First-principles data

Formula & Case & Method & Remark & Result \\
\hline
sapphire (aluminium oxide) & Ru interstitial defect (Ru_i), charge +3, spin 1/2, about C1 symmetry, nucleus: Al with 6 O at 1.85 to 1.99 Å, 3.37 Å from the atom with the most spin, the higher in isotropic coupling's size of 2 such & DD-PBE0 on HSE06 geometries & the sign means little, as η is near 1 & ²⁷Al nuclear quadrupole coupling constant (NQCC) 1.42 MHz \\
w-aluminum nitride & vacancy-Ge pair (Va_Al–Ge_Al), charge 0, spin 1, about C1 symmetry, nucleus: Al with 4 N at 1.87 to 1.89 Å, 1.87 Å from the atom with the most spin, the lower in isotropic coupling's size of 2 such & DD-PBE0 on HSE06 geometries & - & ²⁷Al nuclear quadrupole coupling constant (NQCC) -2.98 MHz; N↑ − N↓ in the atom's Voronoi cell 0.001 electrons \\